DFT results

At the r²SCAN+rVV10 level, L12 TiCo3 (Pm-3m) (remark: doubtful) shows a density of states within about 0.2 eV of the Fermi level of 0.816 states/eV per atom, a mean Fermi velocity of 2.817 10⁵ m/s, a spin polarisation near the Fermi level of -92.72 % and a largest spin moment on one atom of 1.286 μB. At the PET-MAD-S 1.6 (machine-learned potential) level, Zr3InC (C2/m) shows an energy of formation of -0.62 eV/atom. According to r²SCAN+SOC, neutral interstitial N (N_i) in TaTi2C2Si (P-3m1) (48-atom simulation cell, with respect to the elemental phases) (remark: doubtful: it includes the strain energy of another functional's geometry) has a defect formation energy of -1.05 eV. At the rVV10 level, a sheet of ScPoBr (Pmmn) (1 monolayer) shows a cleavage energy of 0.28 J/m2. According to MACE-MPA-0 (machine-learned potential), Pd4Ni4SnGe3 (Fmm2) has a shear modulus (Hill average) of 29.11 GPa, a Young's modulus (Hill average) of 81.96 GPa, a highest zone-centre vibration of the computed cell of 287.5 cm⁻¹, an energy of mixing from PdNiSn and PdNiGe in the P21/m structure of 21.81 meV/atom, a Poisson's ratio (Hill average) of 0.407 and a longitudinal speed of sound in a polycrystal of 4.440 km/s. At the PET-OMat-S (machine-learned potential) level, SrNiCu2 (R3m) shows an elastic constant C44 of 12.97 GPa, a Poisson's ratio (Hill average) of 0.308, a longitudinal speed of sound in a polycrystal of 4.032 km/s, a transverse speed of sound in a polycrystal of 2.125 km/s and an elastic Debye temperature of 263.0 K. At the rev-vdW-DF2 level, Mg on the Bi site (Mg_Bi) (site 1 of 2) in GeBi4Te7 (P-3m1) (1 in every 12 substituted) shows a substitution energy of -0.57 eV. According to r²SCAN+rVV10, a sheet of CBiO3 (R-3m) (1 monolayer) has an ionization energy of 5.65 eV. According to vdW-DF2, a (10-10)-oriented surface of KFeMo2O8 (P-3m1) (t_film = 4.9 Å) (remark: doubtful) has an electron affinity of 5.21 eV. According to PET-OMat-S (machine-learned potential), Ru3Ni3GeSi2 (P-62m) has a bulk modulus of 224 GPa. At the r²SCAN+D3(BJ)-ATM level, a sheet of copper sulfate shows an electron affinity of 6.52 eV. According to PBEsol, Mo on the Zr site (Mo_Zr) (site 2 of 4) in Zr3CN2 (P-6m2) (doped with 5.56% molybdenum) has a density of states within about 0.4 eV of the Fermi level of 0.263 states/eV per atom. At the r²SCAN level, the (110) surface of Pd8AuSn2 (C2/m) (7.8 Å film) shows a mean distance to the nearest neighbour of 2.656 Å, a distance between the film's outermost nuclei of 7.330 Å and a shortest distance between two atoms of 2.616 Å. At the optB86b-vdW level, a sheet of SnZnTe2 (P63mc) (2 layers) (remark: doubtful) shows an ionization energy of 5.76 eV. At the r²SCAN level, a (010)-oriented surface of AgCuAl (P2_1/m) (t_film = 8.8 Å) shows a work function of 4.64 eV. According to r²SCAN, neutral interstitial Ru (Ru_i) in Sc3RuGa2Al3 (P31m) (27-atom simulation cell, with respect to the elemental phases) has a defect formation energy of 2.01 eV. According to HISS, a (100)-oriented surface of SrLa5Au6 (Cmmm) (t_film = 7.9 Å) has a theoretical band gap of 0.00 eV. According to PET-OMAD-S (machine-learned potential), RhAgCu5Ta (P4/mmm) (remark: doubtful: the cells may differ in a second way, such as a distortion that only some of them made, so their differences needn't come from the stated change) has a volume of 13.1 Å³/atom. At the PBEsol level, Li on the Ca site (Li_Ca) in Ca2RuH6 (Fm-3m) (1 in every 8 substituted) shows a net spin moment of the cell of 1 μB and a largest spin moment on one atom of 0.142 μB. According to r²SCAN-L, La on the K site (La_K) in potassium niobate (Pm) (1 in every 6 substituted) (remark: doubtful: it includes the strain energy of another functional's geometry) has a substitution energy of -3.27 eV. According to HSE06, a (001)-oriented surface of SnTe3 (P4/nmm) (t_film = 12.9 Å) (remark: doubtful) has a density of states within about 0.2 eV of the Fermi level of 0.432 states/eV per atom. According to PET-OMat-S+D3(BJ) (machine-learned potential), ordered GaSe0.25S0.75 (C2/m) has an energy of formation of -0.68 eV/atom. According to HSE12s, a neutral missing Al atom (v_Al) in Ca2AlO4 (I4/mmm) (35-atom supercell) has a density of states within about 0.4 eV of the Fermi level of 0.507 states/eV per atom. At the PBEsol level, a neutral missing Pt atom (v_Pt) (next to 1 S and 5 Te) in a sheet of ordered PtS0.5Te1.5 (36-atom simulation cell, with respect to the elemental phases) (remark: doubtful: the cell, or its vacuum, may be too small for this result) shows a defect formation energy of 2.47 eV.